## Ni₃Ru₂CoGeSi₅ in P4mm
MACE-MPA-0 (machine-learned potential) results
lowest zone-center optical phonon frequency (negative if imaginary): 65.92 cm^-1

## TiHfSi in P4/nmm
PBEsol results
lowest zone-center optical phonon frequency (negative if imaginary): 88.35 cm^-1

## SbSeO in I4/mmm
MACE-MPA-0 (machine-learned potential) results
lowest zone-center optical phonon frequency (negative if imaginary): -66.70 cm^-1

## U2N2Se in P-3m1
PBEsol results
lowest zone-center optical phonon frequency (negative if imaginary): 104.3 cm^-1